Computed values

* monoclinic Al₃PAsSb (No. 8): GGA-PBE mean bond length between the Al site and its 4 nearest neighbours 2.525 angstrom